{"formula": "alpha-cristobalite SiO2 (101) surface carrying 4.9 × 10¹⁴ single silanols/cm²", "case": "band of the O-H stretch of OH bonded to Ru and Si (one mode per cell) at the reacting site after the step O-Ru(C5H5)* + HCOOH → O-Ru(O2CH)* + CpH (earlier: RuCp2 binds at O-H and loses Cp as CpH), 1.6 nm² per periodic cell", "xc": "rev-vdW-DF2", "remark": "the product may have lower forms", "bond length averaged over the stretching bonds [Å]": 0.975}